- copper dialuminide [I4/mcm], stoichiometric crystal: PBEsol + transition-state theory with r²SCAN vibrations (remark: the same calculation in r2SCAN missed its lab check on diffusion in compounds; a lower path may exist) Arrhenius activation energy at 300 °C of the net-transport (not tracer) diffusivity of Cu (along c) 1.67 eV, log10 of the net-transport (not tracer) diffusivity of Cu in cm²/s at 100 °C (along c) -22.8, log10 of the net-transport (not tracer) diffusivity of Cu in cm²/s at 300 °C (along c) -14.9, log10 of the net-transport (not tracer) diffusivity of Cu in cm²/s at 400 °C (along c) -12.8
- Cu3Al [Pmmn], 0.2 at.% excess Cu, with the a axis shorter than b: PBEsol + transition-state theory with r²SCAN vibrations (remark: the same calculation in r2SCAN missed its lab check on diffusion in compounds; leaves out a mechanism that could be faster; a lower path may exist) Arrhenius activation energy at 300 °C of the net-transport (not tracer) diffusivity of Cu (along c) 2.09 eV, log10 of the net-transport (not tracer) diffusivity of Cu in cm²/s at 100 °C (along c) -28.9, log10 of the net-transport (not tracer) diffusivity of Cu in cm²/s at 300 °C (along c) -19.1, log10 of the net-transport (not tracer) diffusivity of Cu in cm²/s at 400 °C (along c) -16.4
- CuAl [C2/m], 0.2 at.% excess Cu, cell with β = 125°: RPBE + transition-state theory with r²SCAN vibrations (remark: the same calculation in r2SCAN missed its lab check on diffusion in compounds; leaves out a mechanism that could be faster; a lower path may exist) Arrhenius activation energy at 300 °C of the net-transport (not tracer) diffusivity of Cu (along a) 1.63 eV, log10 of the net-transport (not tracer) diffusivity of Cu in cm²/s at 100 °C (along a) -22.0, log10 of the net-transport (not tracer) diffusivity of Cu in cm²/s at 300 °C (along a) -14.2, log10 of the net-transport (not tracer) diffusivity of Cu in cm²/s at 400 °C (along a) -12.1